Computed values

[DFT (r2SCAN)] a Si dangling bond (backed by two O and one Si) near the interface of SiO2 on Si0.75Ge0.25(110) strained to Si, 1.4 Å into the amorphous SiO2 from interface 1, total charge 0, reaction: Si-F + H2O → Si-OH + HF (remark: one path at one site in one model; an end point may not be fully relaxed; more than one step, with one saddle converged; not checked against measurements): reverse reaction barrier = 0.95 eV
[RPBE] near-interface O vacancy in the nitrided SiO2/4H-SiC system on the polar (0001) and (000-1) faces, 0.4 Å into the amorphous SiO2 from interface 1, the Si face, (0001), of 4H-SiC against nitrided SiO2, total charge 0, reaction: Si-Si + NH3 → Si-NH2 + H-Si (remark: one path at one site in one model; an end point may not be fully relaxed; may include a change elsewhere in the stack; not checked against measurements): reverse reaction barrier = 1.10 eV
[DFT (r2SCAN)] a Si dangling bond (backed by three Si) near the interface of HfO2 on Si(001), 0.7 Å into the Si from interface 2, the lower (001) face of Si against HfO2, total charge -1, reaction: Si-H + H in a bond of the channel → bare Si + H2 (remark: one path at one site in one model; only one step of a longer route, starting from an intermediate; the products have a lower arrangement; the same calculation in HSE06 missed its lab check): reverse reaction barrier = 0.77 eV, energy change of the reaction (products minus reactants) = 0.16 eV
[rev-vdW-DF2//r²SCAN+rVV10] OH/H-terminated Ge(100)-(2×1) (one of each per dimer, all OH on one side of the row), etch step (*Ge)2(*GeH)Ge(OH) + HBr(g) → (*Ge)2(*GeH)GeBr + H2O(g) (HBr replacing OH), the Ge atom with initial neighbours O 1.80 Å, Ge 2.44 Å, Ge 2.45 Å, Ge 2.52 Å, cleaving its 1.80 Å bond, 1.28 nm² slab cell (remark: r2SCAN+rVV10 missed its lab check on barriers; a higher saddle may lie on the way; the saddle covers only a later part of the step; the saddle covers only part of the step): activation energy of the reverse reaction starting from the adsorbed products = 0.54 eV